Calculated properties

Q: What does evGW@r2SCAN give for Ba₃In₂As₂P₂ (Cm, no. 8) (under biaxial strain of -1.5% in the (001) plane)?
A: The calculated direct band gap is 1.065 eV.

Task: estimate the rVV10 result for KAlTe₂ (P4₂/m, no. 84) ((001) plane strained biaxially by +3%, remaining dimensions unchanged).
Answer: calculated direct band gap 2.199 eV

Q: What does B3PW91 give for YScCu₂O₄ (P3̄m1, no. 164) ((0001) plane strained biaxially by -3.6%, remaining dimensions unchanged)?
A: The calculated direct band gap is 4.190 eV.

Task: estimate the HSE06 result for Be4Mg2SeTe5 (Cm).
Answer: calculated direct band gap 2.992 eV

Q: What does HSE06 give for Fe₂BiSbO₈ (Immm, no. 71)?
A: The calculated direct band gap is 0.838 eV and the largest on-site spin moment is 2.339 μB.

Task: estimate the WC result for Rb₂TeCl₄Br₂ (I4/mmm, no. 139).
Answer: calculated direct band gap 2.600 eV

Experiment gives unstrained Ga2Se3 (α, sphalerite, F-43m) a smallest direct gap of 2.1 eV.
Task: estimate the HSE06 result for Ga₂Se₃ (P6₁, no. 169) (fixed Ga₂S₃ cell).
Answer: calculated direct band gap 2.092 eV

Task: estimate the rSCAN result for Ca₂Nb₂O₇ (C2/m, no. 12).
Answer: calculated direct band gap 4.584 eV